DFT results

According to r2SCAN+rVV10, HfIn₃Se₈Y₃ (space group R3̄m, rhombohedral) has an electrons per atom (filled shells, Y 4d) of 1.8, an electrons per atom (filled shells, In 5s) of 1.8, a band centre from the valence band top (filled shells, In 5s) of -3.75 eV, an electrons per atom (filled shells, In 5p) of 1.0, an electrons per atom (filled shells, Hf 5d) of 2.6 and an electrons per atom (filled shells, Se 4p) of 4.6.
At the r2SCAN+rVV10 level, CdS₅Sr₂U (space group Cmc2₁, orthorhombic) shows an electrons per atom (filled shells, Cd 4d) of 10, a band centre from the valence band top (filled shells, Cd 4d) of -8.91 eV, an electrons per atom (filled shells, U 6d) of 2.4, an electrons per atom (filled shells, U 5f) of 2.9, a band centre from the valence band top (filled shells, U 5f) of -1.17 eV and an electrons per atom (filled shells, S 3p) of 5.0.